Compound & Symmetry & System & Method & Remark & Strain energy at 0.8% biaxial strain [meV atom⁻¹] & Strain energy at 2% biaxial strain [meV atom⁻¹] & Strain energy at 4% biaxial strain [meV atom⁻¹] & Strain energy at 6% biaxial strain [meV atom⁻¹] & Strain energy at 8% biaxial strain [meV atom⁻¹] & Strain energy at 10% biaxial strain [meV atom⁻¹] \\
\hline
AlCo & #221 & biaxial tension, εxx = εyy, σzz = 0, z ⊥ (111) & r²SCAN & run without spin, though a magnetic state lies lower at the highest stress & 1.9 & 12.3 & 47.5 & 102.2 & 173.4 & 258.1 \\